Computed values

[DFT (PBE)] K2Ta3Se6 (P-62m), (0001) surface: work function = 1.57 eV
[r2SCAN meta-GGA] Ca3Cu2Si2 (#44): average volume per atom = 22.5 A^3/atom
[r2SCAN meta-GGA] ThAs3N (#11): magnetic moment = 0.00 Bohr magnetons per atom
[HSE06 hybrid DFT] SrBi2O6 (#162): theoretical electronic band gap = 2.76 eV [measured: optical gap 2.0 eV (diffuse reflectance)]